compound & symmetry & system & theory & remark & result & expt. \\
\hline
(110)-oriented cubic MgLa$_2$Al surface & Fm$\bar{3}$m & film thickness 5.4 Å & DFT-HSE06 & doubtful: it includes the strain energy of another functional's geometry & surface energy 0.92 J/m² & - \\
tetragonal VCo$_6$Ge & P4/mmm & - & DFT-r2SCAN & doubtful & lattice constant a 3.543 Å; lattice constant c 7.258 Å & - \\
Sr2Rh2Ga3 & C2/m & - & DFT-r2SCAN & - & lattice constant a 11.10 Å; lattice constant b 3.994 Å; lattice constant c 7.651 Å & - \\
(001)-oriented tetragonal Sc$_2$BiO surface & P4/nmm & film thickness 8.3 Å & mBEEF & - & density of states within about 0.2 eV of the Fermi level 0.702 states/eV per atom & - \\
monoclinic NaRuPb$_2$O$_6$ & P2$_1$/c & - & SevenNet-l3i5 (machine-learned potential) & - & lowest optical phonon at the zone centre (negative if imaginary) 48.74 cm⁻¹ & - \\
orthorhombic La$_2$Pd$_3$TiSn$_4$ & C222 & In-for-Sn substitution (site 2 of 3), on 1 of 12 sublattice sites & DFT-r2SCAN & - & density of states within about 0.4 eV of the Fermi level 0.517 states/eV per atom & - \\
tetragonal MnPd$_3$Ga$_2$ & P4/mmm & - & OFR2 & - & density of states within about 0.4 eV of the Fermi level 0.443 states/eV per atom; spin polarisation near the Fermi level -13.83 %; largest spin moment on one atom 4.026 μB & - \\
orthorhombic Ru$_2$InPb$_3$ & Fmmm & - & DFT-HSE06 & - & volume 22.9 Å³ per atom & - \\
monoclinic LaPd$_8$Cu$_4$ & C2/m & - & HISS & - & density of states within about 0.4 eV of the Fermi level 0.262 states/eV per atom & - \\
monoclinic Ba$_4$Cu$_3$ & C2/m & - & r²SCAN+SOC & - & density of states within about 0.4 eV of the Fermi level 0.826 states/eV per atom & - \\
monoclinic Sc$_3$NiZn$_2$ & C2/m & Pt-for-Ni substitution, on 1 of 4 sublattice sites & PET-OMat-S (machine-learned potential) & - & substitution energy -1.69 eV & - \\
(11$\bar{2}$0)-oriented hexagonal LaCo$_2$ surface & P6/mmm & film thickness 9.7 Å & CHGNet 0.3.0 (machine-learned potential) & - & surface energy 1.00 J/m² & - \\
CdMn2Br6 & - & neutral Mn vacancy in a sheet, 36-atom cell & HSEsol & - & electron affinity 6.60 eV & - \\
Sr$_2$Ni$_3$ & - & (100) film, ca. 8 Å thick, outermost strontium exchanged for europium & DFT-r2SCAN & doubtful: the cells may be in different spin or electronic states, so their differences needn't come from the stated change & density of states within about 0.2 eV of the Fermi level 1.315 states/eV per atom & - \\
CsZnAs & C2/m & (010) surface, 6.3 Å film & TM & - & electron affinity 2.74 eV & - \\
orthorhombic sodium hydrogen difluoride & Pnnm & Mg-for-Na substitution, on 1 of 8 sublattice sites & MACE-MPA-0+D3(BJ) (machine-learned potential) & - & substitution energy -0.80 eV & - \\
LiTaCoAl & F-43m & - & DFT-r2SCAN & - & volume 12.8 Å³ per atom & - \\
(11$\bar{2}$0)-oriented rhombohedral Sc$_4$Au$_2$AgGa surface & R$\bar{3}$m & film thickness 9.5 Å & DFT-HSE06 & - & work function 3.79 eV & - \\
tetragonal MgHfPt$_{14}$ & P4/mmm & neutral vacancy on the Pt sublattice (site 5 of 5), cell size N$_{atoms}$ = 32 & optB88-vdW & - & density of states within about 0.4 eV of the Fermi level 1.053 states/eV per atom & - \\
monoclinic TiPt$_5$ & P2/m & - & PET-OMat-S (machine-learned potential) & - & volume 15.4 Å³ per atom & - \\
(010)-oriented monoclinic Ca$_2$CrNbO$_6$ surface & P2$_1$/c & film thickness 5.5 Å & DFT-r2SCAN & not the ground state & magnetic moment 0.30 μB per atom & - \\
tetragonal PtGaSi & P4/nmm & neutral Pt on the Si site, cell size N$_{atoms}$ = 24 & DFT-r2SCAN & - & mean outward shift of the defect site's first shell of neighbours 0.143 Å; largest shift of a host atom 0.143 Å & - \\
Ta2Co3Ni3Al4 & I4/mmm & - & vdW-DF & doubtful: it includes the strain energy of another functional's geometry & formation energy -0.43 eV per atom & - \\
defect pyrochlore potassium niobate & - & Hf-for-Nb substitution, on 1 of 8 sublattice sites & optB88-vdW & - & calculated widest gap near the Fermi level 2.896 eV; calculated gap between filled and empty levels 0.000 eV & - \\
orthorhombic Rh$_3$Ga & Pmmn & - & r²SCAN+SOC & doubtful: it includes the strain energy of another functional's geometry & formation energy -0.31 eV per atom & - \\
tetragonal UIrGa$_5$ & P4/mmm & - & CAM-B3LYP & doubtful & calculated widest gap near the Fermi level 1.089 eV; calculated gap between filled and empty levels 1.089 eV & - \\
tetragonal Nb$_5$MoSn$_2$ & P$\bar{4}$m2 & - & MACE-MPA-0 (machine-learned potential) & - & elastic constant C44 60.98 GPa; Poisson's ratio (Hill average) 0.300 & - \\
orthorhombic Cu$_8$In & Immm & - & DFT-r2SCAN & - & density of states within about 0.4 eV of the Fermi level 0.290 states/eV per atom & - \\
orthorhombic cadmium stannate & - & neutral Al interstitial, relative to the pure elements, supercell of 28 atoms & SCAN & doubtful: it includes the strain energy of another functional's geometry & formation energy 1.15 eV & - \\
monoclinic lanthanum dititanate & C2/m & - & DFT-HSE06 & - & calculated smallest direct gap 5.908 eV & La2Ti2O7 (monoclinic perovskite, P21): band gap = 3.8 eV \\
tetragonal La$_2$Pd$_4$Al$_3$Si & P$\bar{4}$m2 & In-for-Pd substitution (site 2 of 3), on 1 of 16 sublattice sites & MS0 & doubtful: it includes the strain energy of another functional's geometry & substitution energy 1.11 eV & - \\
Ti6CuAl & P-6m2 & neutral Ti interstitial, 24-atom cell, from the pure elements & DFT (LDA) & doubtful: it includes the strain energy of another functional's geometry & formation energy 0.98 eV & - \\